Crystal & Space group & Theory & Result \\
\hline
BaPdPtGe$_2$ & I$\bar{4}$m2 & DFT (r2SCAN) & reflectance (λ = 450 nm) 37 %; reflectance (λ = 550 nm) 55 %; reflectance (λ = 633 nm) 63 %; reflectance (λ = 650 nm) 61 % \\
C$_{21}$H$_{17}$N & P$\bar{1}$ & r²SCAN+rVV10 shifted to the HSE06 gap & photon energy at which the direct absorption coefficient reaches 1 μm⁻¹ 3.52 eV; theoretical excess of the optical onset over the energy gap 0.68 eV; photon energy at which the direct absorption coefficient reaches 10 μm⁻¹ 4.18 eV; direct contribution to the absorption coefficient at 589 nm 0.00 per μm; ideal solar cell efficiency η (thickness L = 0.5 μm, direct absorption) 2.0 % \\
Fe6ZnInN2 & R-3m & DFT (r2SCAN) & magnitude of the In quadrupole coupling constant 26.8 MHz; In NQR frequency ν$_{NQR}$ (highest line) 4.47 MHz; N-site V$_{zz}$ 0.94 ×10²¹ V/m²; EFG asymmetry (N) 0.00; magnitude of the N quadrupole coupling constant 0.462 MHz; N NQR frequency ν$_{NQR}$ (highest line) 0.347 MHz \\
CsTlTeSe$_3$ & Cmcm & r²SCAN+rVV10 & V/N 38 Å^3/atom \\